originally adsorbate-free amorphous InGaZnO4 following an uptake of 0.9 HCl per nm², 1.16 nm² cell by r2SCAN+rVV10 (remark: from a provisional projection; one patch of a glass that a learned potential made) → mean ICOHP of the intact back bonds to O before the modification (surface Zn bonded to 1 Cl of the added atoms) -2.17 eV, mean ICOHP of the intact back bonds to O after the modification (surface Zn bonded to 1 Cl of the added atoms) -1.75 eV